compound	system	functional	remark	electron affinity [eV]
zinc thioaluminate	2D form	DFT-PBE	-	3.44
Tl2Ga2SSe3	2D form	DFT-PBEsol	doubtful	5.21
germanium monosulfide	2D form, on the lattice of GeSe	DFT-HSE06	-	3.27
germanium monoselenide	2D form	HSE06@PBE	-	3.14
Pt3TeS2Se3	sheet, +2% biaxial strain in its plane	rSCAN	-	4.51
antimony(III) selenide	2D form, +4% uniaxial strain along a shortest lattice vector, other dimensions held	DFT-PBEsol	-	4.80
vanadium disulfide	2D form, on the lattice of MoS2	DFT-PBE	-	5.89
SnBiSbS4	2D form	DFT-PBE	doubtful	5.19
indium monosulfide	2D form	DFT-PBE	-	4.65
bismuth(III) telluride	2D form	DFT-r2SCAN	-	4.15
ordered Hf0.5Ti0.5S3	2D form, -2% biaxial strain in its plane	DFT-PBEsol	doubtful	5.30
ScBiSe2Te	2D form	DFT-PBE	doubtful	4.30
MoSeTe	sheet, +0.75% uniaxial strain in its plane, at right angles to a shortest lattice vector	rSCAN	doubtful	4.50
molybdenum ditelluride	2D form, +1% biaxial strain in its plane	DFT-HSE06	-	3.57
chromium iron bromide (CrFeBr6)	2D form, +1.6% biaxial strain in its plane	revPBE	not the ground state	5.92
SnPt2S2Te3Se	sheet, +1.2% uniaxial strain along a shortest lattice vector	PBE0@PBE	doubtful	3.71
ZrSnS2Se2	2D form, +2% uniaxial strain along a shortest lattice vector	optB88-vdW	-	6.04
tin bismuth indium selenide (SnBiInSe4)	2D form	PW91	doubtful	5.09
tin(IV) sulfide	2D form	DFT-PBE	-	5.62
diarsenic trisulfide	2D form	DFT-PBEsol	-	3.82
gallium(II) sulfide	2D form, +1% uniaxial strain in its plane, at right angles to a shortest lattice vector	DFT-PBE	-	4.00
Sb2Ge3O9	2D form, +1.5% uniaxial strain in its plane, at right angles to a shortest lattice vector, other dimensions held	DFT-r2SCAN	-	2.02
hafnium diselenide	2D form, +0.8% uniaxial strain in its plane, at right angles to a shortest lattice vector	HSE06@PBE	-	4.58
GeSb2Te4	sheet, +2% biaxial strain in its plane	DFT-PBEsol	doubtful	4.53